When BiFe2F9 (P321) is calculated with optB88-vdW (remark: not the ground state), the orientationally averaged effective hole mass (harmonic average) is 1.311 m₀ and the maximum spin magnetic moment on a single atom is 4.184 μB.
When LuInCl6 (C2/c) is calculated with rev-vdW-DF2 (remark: doubtful), the orientationally averaged effective hole mass (harmonic average) is 1.397 m₀.
We ran DFT-LDA on ZrSnPtS6 (P3m1) (+1% biaxial strain in the (0001) plane, other dimensions held) and found that its orientationally averaged effective hole mass (harmonic average) is 2.318 m₀.
When LiHTe (Pmc2_1) (+0.75% biaxial strain in the (100) plane) is calculated with DFT (PBEsol), the orientationally averaged effective hole mass (harmonic average) is 0.565 m₀, the strain energy is 0.136 meV/atom and the average in-plane stress (tensile positive) is 0.177 GPa.
We ran r2SCAN+D3(BJ) on Ag2CdSiS2Se2 (C2) and found that its orientationally averaged effective hole mass (harmonic average) is 1.044 m₀.
We ran DFT (PBEsol) on CsLiSn4Cl10 (I422) and found that its orientationally averaged effective hole mass (harmonic average) is 1.371 m₀.
We ran HLE17 on rhombohedral sulfur (at 1 GPa) and found that its orientationally averaged effective hole mass (harmonic average) is 3.173 m₀.
When HoSb2O4I (P4/mmm) is calculated with mBEEF, the orientationally averaged effective hole mass (harmonic average) is 0.823 m₀ and the maximum spin magnetic moment on a single atom is 3.825 μB.
When Hf2SnGeO8 (I-4m2) is calculated with GLLB-SC, the orientationally averaged effective hole mass (harmonic average) is 1.780 m₀.
When Cs3RbO2 (P-4m2) is calculated with DFT (PBEsol), the orientationally averaged effective hole mass (harmonic average) is 2.164 m₀.
We ran rVV10 on C6H3Cl2NO2 (P2_1/m) (at 6 GPa) and found that its orientationally averaged effective hole mass (harmonic average) is 3.124 m₀.
We ran PBEsol+D3(BJ) on B2PN (I-42d) and found that its orientationally averaged effective hole mass (harmonic average) is 0.730 m₀.
When Cs2BaZn2S4 (C2/m) is calculated with PBEsol+U (remark: doubtful), the orientationally averaged effective hole mass (harmonic average) is 0.949 m₀.
We ran r2SCAN meta-GGA on ScLaSe3 (P2_1/m) and found that its orientationally averaged effective hole mass (harmonic average) is 0.433 m₀, its G_VRH is 22.69 GPa, its isotropic Young's modulus in the Voigt–Reuss–Hill (VRH) scheme is 58.97 GPa, its VRH Poisson's ratio is 0.300 and its polycrystalline P-wave velocity is 3.947 km s⁻¹.
We ran SG4 on hemusite (Cu6SnMoS8) and found that its orientationally averaged effective hole mass (harmonic average) is 0.495 m₀.
When ordered Si0.5Ge0.5S2 (I-4) (-1% biaxial strain in the (100) plane) is calculated with r2SCAN meta-GGA (remark: doubtful), the orientationally averaged effective hole mass (harmonic average) is 1.161 m₀.
When Tl2GeSe3 (P-1) is calculated with DFT (PBEsol), the orientationally averaged effective hole mass (harmonic average) is 0.551 m₀.
When Al4BAs5 (I-4m2) is calculated with mTASK, the orientationally averaged effective hole mass (harmonic average) is 0.306 m₀.
When Cs2HgSe2 (C2/m) is calculated with r2SCAN+D4, the orientationally averaged effective hole mass (harmonic average) is 1.027 m₀.
We ran M11-L on Mg3Hg3S4Se2 (P3m1) and found that its orientationally averaged effective hole mass (harmonic average) is 0.561 m₀.
When C18H4Cl4N4S4 (P-1) is calculated with r2SCAN+D3(BJ), the orientationally averaged effective hole mass (harmonic average) is 1.108 m₀.
When AlGaS3 (R3m) is calculated with rev-vdW-DF2, the orientationally averaged effective hole mass (harmonic average) is 0.499 m₀.
We ran rVV10 on Pb4H6Cl10Si4 (P-1) (at 4.5 GPa) and found that its orientationally averaged effective hole mass (harmonic average) is 0.523 m₀.
We ran DFT-LDA on C6H2Al2Cl2O4 (P-1) (remark: doubtful) and found that its orientationally averaged effective hole mass (harmonic average) is 3.845 m₀.
We ran r2SCAN+D3(BJ) on C12H16HgN2S8 (C2/m) (remark: doubtful) and found that its orientationally averaged effective hole mass (harmonic average) is 2.470 m₀.
When Br3F (Cmc2_1) (at 6 GPa) is calculated with optPBE-vdW, the orientationally averaged effective hole mass (harmonic average) is 1.418 m₀.
We ran rev-vdW-DF2 on SnPt3S8 (C2/m) (+2.4% biaxial strain in the (100) plane) (remark: doubtful: the gap is so narrow that the bands may be inverted) and found that its orientationally averaged effective hole mass (harmonic average) is 0.560 m₀.
When Ba2CdO3 (I4/mmm) is calculated with TASK, the orientationally averaged effective hole mass (harmonic average) is 1.065 m₀.
When Pb2Cd2SnSe5 (P-1) (at 4 GPa) is calculated with r2SCAN meta-GGA, the orientationally averaged effective hole mass (harmonic average) is 0.325 m₀.
When CuNCO (Cm) is calculated with DFT-LDA (remark: doubtful), the orientationally averaged effective hole mass (harmonic average) is 3.328 m₀.
We ran SCAN on Sc2In2GaN5 (R3m) (at 20 GPa) (remark: doubtful) and found that its orientationally averaged effective hole mass (harmonic average) is 0.449 m₀.
When Pb5SnS3Te3 (P3m1) is calculated with DFT (PBEsol) (remark: doubtful: the gap is so narrow that the bands may be inverted), the orientationally averaged effective hole mass (harmonic average) is 0.141 m₀.